{"compound": "WMo2S6", "system": "neutral Mo-on-W antisite in a sheet, 36-atom cell", "method": "GGA-PBEsol", "ionization potential [eV]": 5.9}